DFT results

When P-doped Si3Ge (P-4m2, 2.08% of Ge sites substituted, 2.5×10²⁰ cm⁻³) (non-SOC calculation, ordered alloy host at its undoped r2SCAN lattice constants, periodic neutral impurity array) is calculated with DFT-r2SCAN (remark: not checked against measurements), the E_F relative to the CB edge (undoped host, rigid bands, equal number of added electrons) is 0.253 eV and the rigid-band density of states at the Fermi level of the undoped host at the same electron concentration is 2.5e+21 per eV per cm³. We ran TASK on r2SCAN geometries on titanium-doped P6₃mc ZnO with 2.08% substitution on the zinc sublattice (8.8×10²⁰ dopant atoms/cm³) (periodically repeated neutral dopants, lattice constants fixed at the undoped r2SCAN values, no SOC) (remark: not checked against measurements) and found that its E_F relative to the CB edge (undoped host, rigid bands, equal number of added electrons) is 1.400 eV and its rigid-band density of states at the Fermi level of the undoped host at the same electron concentration is 2.5e+21 per eV per cm³. When InGaZnO4 (R3m) with Zr on 4% of the Ga sites (4.9×10²⁰ cm⁻³) (crystal with Ga and Zn in separate layers, periodic array of neutral dopants, at the undoped r2SCAN lattice, no spin-orbit coupling) is calculated with TASK on r2SCAN geometries (remark: not checked against measurements), the Fermi energy measured from the bottom of the conduction band is 0.703 eV. When InGaZnO4 (R3m) with [Si_Ga] = 7.7×10²⁰ cm⁻³ (6.25% of all Ga sites) (ordered uncharged dopants in a crystal with separate gallium and zinc layers, r2SCAN-optimized lattice of the undoped material, spin-orbit effects ignored) is calculated with TASK on r2SCAN geometries (remark: not checked against measurements), the E_F − E_C (undoped host with the same number of electrons in jellium) is 0.925 eV. When SnO2 (P42/mnm) with As on 6.25% of the Sn sites (1.7×10²¹ cm⁻³) (periodic array of neutral dopants, at the undoped r2SCAN lattice, no spin-orbit coupling) is calculated with TASK on r2SCAN geometries (remark: not checked against measurements; the Fermi level is uncertain), the Fermi energy measured from the bottom of the conduction band is 1.249 eV. We ran TASK on r2SCAN geometries on β-Ga2O3 (C2/m) with Cl on 1.67% of the O sites (9.5×10²⁰ cm⁻³) (periodic array of neutral dopants, site beside 3 Ga (1 of them tetrahedral), at the undoped r2SCAN lattice, no spin-orbit coupling) (remark: not checked against measurements) and found that its E_F − E_C (undoped host with the same number of electrons in jellium) is 0.976 eV. When Ia-3 In2O3 containing 1.9×10²¹ Sn atoms/cm³ in place of 6.25% of the In atoms (ordered array of neutral impurities, 6 nearest-neighbor O, pure host's r2SCAN lattice, local symmetry -3, spin-orbit coupling neglected) is calculated with LAK on r2SCAN geometries (remark: not checked against measurements; another form is close in energy, and other methods may prefer it), the E_F relative to the CB edge (undoped host, rigid bands, equal number of added electrons) is 1.654 eV and the rigid-band density of states at the Fermi level of the undoped host at the same electron concentration is 2.4e+21 per eV per cm³. We ran LAK on r2SCAN geometries on Ce-substituted InGaZnO4 (R3m, 11.1% of the Ga sublattice, 1.4×10²¹ cm⁻³) (ordered uncharged dopants in a crystal with separate gallium and zinc layers, r2SCAN-optimized lattice of the undoped material, spin-orbit effects ignored) (remark: not checked against measurements; dopant states pin the Fermi level, so the carrier count is an estimate) and found that its E_F relative to the CB edge (undoped host, rigid bands, equal number of added electrons) is 0.546 eV and its rigid-band density of states at the Fermi level of the undoped host at the same electron concentration is 8.6e+20 per eV per cm³.